* InSc3O6 (R3), -2% biaxial strain in the (0001) plane: PET-OMAD-S+D3(BJ) (machine-learned potential) ΔE vs. the undeformed cell 10.00 meV/atom, average in-plane stress (σ<sub>xx</sub> + σ<sub>yy</sub>)/2 (tensile > 0) -6.972 GPa
* karrooite (MgTi2O5) (Cmcm), +3% biaxial strain in the (001) plane, other dimensions held: rigid-ion Morse (force field) ΔE vs. the undeformed cell 24.73 meV/atom, average in-plane stress (σ<sub>xx</sub> + σ<sub>yy</sub>)/2 (tensile > 0) 10.39 GPa
* marcasite-type RuAs<sub>2</sub>, uniaxially strained by -0.75% along [010]: PBE+SOC ΔE vs. the undeformed cell 1.010 meV/atom, uniaxial tensile stress (negative in compression) -2.528 GPa
* W<sub>3</sub>NbS<sub>8</sub> (Pmm2), biaxial ε<sub>∥</sub> = -0.5%, (010) plane: PBE+D3(BJ) ΔE vs. the undeformed cell 0.862 meV/atom, average in-plane stress (σ<sub>xx</sub> + σ<sub>yy</sub>)/2 (tensile > 0) -1.467 GPa
* ZrSSe (P3m1), uniaxially strained by +2.4% along [11-20], zero transverse strain: PBE+D3(BJ) ΔE vs. the undeformed cell 4.796 meV/atom, uniaxial tensile stress (negative in compression) 2.783 GPa
* α-BeO, uniaxially strained by -1.5% along [0001]: DFT-PBEsol ΔE vs. the undeformed cell 2.298 meV/atom, uniaxial tensile stress (negative in compression) -6.762 GPa
* Sn<sub>3</sub>GeTe<sub>3</sub>Se (R3m), biaxial ε<sub>∥</sub> = -2%, (0001) plane: DFT-PBEsol ΔE vs. the undeformed cell 4.568 meV/atom, average in-plane stress (σ<sub>xx</sub> + σ<sub>yy</sub>)/2 (tensile > 0) -1.190 GPa
* VScSi<sub>2</sub> (Pmc2<sub>1</sub>), uniaxially strained by +1.5% along [001]: PET-MAD-S 1.6 (machine-learned potential) ΔE vs. the undeformed cell 1.426 meV/atom, uniaxial tensile stress (negative in compression) 1.980 GPa
* CaBa<sub>2</sub>B<sub>2</sub>O<sub>6</sub> (C2/m), biaxially strained by -3% in the (001) plane, cell otherwise fixed: PET-OMAD-S (machine-learned potential) ΔE vs. the undeformed cell 22.14 meV/atom, average in-plane stress (σ<sub>xx</sub> + σ<sub>yy</sub>)/2 (tensile > 0) -9.372 GPa
* rutile TiO<sub>2</sub> (P4<sub>2</sub>/mnm), uniaxially strained by +2% along [001]: GFN1-xTB (tight binding) ΔE vs. the undeformed cell 2.731 meV/atom, uniaxial tensile stress (negative in compression) 4.612 GPa
* trigonal ordered In<sub>0.5</sub>Ga<sub>0.25</sub>Al<sub>0.25</sub>N (P3m1), under biaxial strain of +1.5% in the (11-20) plane: GFN1-xTB (tight binding) ΔE vs. the undeformed cell 3.095 meV/atom, average in-plane stress (σ<sub>xx</sub> + σ<sub>yy</sub>)/2 (tensile > 0) 2.193 GPa
* ferroelectric NbLiO<sub>3</sub>, uniaxially strained by +0.8% along [0001]: PET-OMat-S+D3(BJ) (machine-learned potential) ΔE vs. the undeformed cell 0.396 meV/atom, uniaxial tensile stress (negative in compression) 1.484 GPa
* SnSi4Ge5 (Cm), +1.5% uniaxial strain along [001]: DFT-PBE ΔE vs. the undeformed cell 2.219 meV/atom, uniaxial tensile stress (negative in compression) 2.081 GPa
* Ta<sub>2</sub>ScYO<sub>8</sub> (P2), uniaxially strained by +2% along [010], zero transverse strain: DFT-PBEsol ΔE vs. the undeformed cell 2.418 meV/atom, uniaxial tensile stress (negative in compression) 3.587 GPa
* Ge<sub>3</sub>Si (P-4m2), uniaxially strained by -1.5% along [100]: PET-OMat-S (machine-learned potential) ΔE vs. the undeformed cell 2.030 meV/atom, uniaxial tensile stress (negative in compression) -1.899 GPa
* VTaCN (P3m1), biaxial ε<sub>∥</sub> = +4.5%, (10-10) plane: PET-OMat-S (machine-learned potential) ΔE vs. the undeformed cell 81.62 meV/atom, average in-plane stress (σ<sub>xx</sub> + σ<sub>yy</sub>)/2 (tensile > 0) 26.83 GPa
* W2MoGe3Si3 (Cm), +1.5% biaxial strain in the (001) plane: DFT-PBE ΔE vs. the undeformed cell 8.607 meV/atom, average in-plane stress (σ<sub>xx</sub> + σ<sub>yy</sub>)/2 (tensile > 0) 6.277 GPa
* In<sub>2</sub>SiGeO<sub>7</sub> (Cm), uniaxially strained by +1.6% along [001]: DFT-PBEsol ΔE vs. the undeformed cell 1.170 meV/atom, uniaxial tensile stress (negative in compression) 2.150 GPa
* Cu10Hg2Sb4S13 (I-42m), -2% biaxial strain in the (001) plane: DFT-PBEsol ΔE vs. the undeformed cell 4.285 meV/atom, average in-plane stress (σ<sub>xx</sub> + σ<sub>yy</sub>)/2 (tensile > 0) -1.613 GPa
* Pd<sub>2</sub>BaPAs (P4mm), strained +3% in shear between [001] and [100]: PET-OMat-S (machine-learned potential) ΔE vs. the undeformed cell 1.392 meV/atom, shearing stress (τ) 0.688 GPa
* Nb<sub>2</sub>CN (R-3m), biaxial ε<sub>∥</sub> = -1%, (10-10) plane: PET-OMat-S (machine-learned potential) ΔE vs. the undeformed cell 3.779 meV/atom, average in-plane stress (σ<sub>xx</sub> + σ<sub>yy</sub>)/2 (tensile > 0) -5.386 GPa
* ZnMg<sub>2</sub>O<sub>3</sub> (P-3m1), biaxial ε<sub>∥</sub> = -1%, (11-20) plane: PET-MAD-S 1.6 (machine-learned potential) ΔE vs. the undeformed cell 2.085 meV/atom, average in-plane stress (σ<sub>xx</sub> + σ<sub>yy</sub>)/2 (tensile > 0) -3.643 GPa
* In<sub>4</sub>Te<sub>3</sub>S (Cmmm), biaxially strained by +1.6% in the (001) plane, cell otherwise fixed: PET-MAD-S 1.6 (machine-learned potential) ΔE vs. the undeformed cell 2.798 meV/atom, average in-plane stress (σ<sub>xx</sub> + σ<sub>yy</sub>)/2 (tensile > 0) 0.871 GPa
* Ta<sub>2</sub>PdS<sub>3</sub>Se<sub>3</sub>, two-dimensional structure, uniaxial strain of +1.2% in the sheet plane, transverse to the shortest primitive vector: MACE-MPA-0 (machine-learned potential) ΔE vs. the undeformed cell 1.336 meV/atom, uniaxial stress (tension positive) 1.022 N/m